First-principles data

When AsBi2Sb5Ti4 in Amm2, orthorhombic (+1.2% (010) biaxial strain) is calculated with r2SCAN+D3(BJ)-ATM, the calculated bandgap is 0.00 eV.

When Ba2MnO6Zr in Fm-3m, cubic is calculated with MN15-L (remark: not the ground state), the calculated bandgap is 1.70 eV.

We ran DD-RSH-CAM on BSiSbN4 in R3 and found that its calculated bandgap is 5.00 eV.

We ran HSE06 on AsCu3Te4 in I-42m, tetragonal (under uniaxial strain of +2% in the [100] direction, other dimensions fixed) and found that its calculated bandgap is 0.00 eV.

When Li2STe3Tl2 in C2, monoclinic is calculated with LDA, the calculated bandgap is 0.57 eV.

When CaN4Si2Zn in I-4, tetragonal is calculated with HSE06, the calculated bandgap is 4.13 eV.

When AlLa3S in Pm-3m, cubic is calculated with HSE06, the calculated bandgap is 0.00 eV.

When BaLaNi2P2 in P-3m1 is calculated with PBEsol, the calculated bandgap is 0.00 eV.